- AsSbI6, freestanding sheet: PBE ionization energy 6.15 eV
- molybdenum ditelluride, freestanding sheet: HSE06 ionization energy 5.23 eV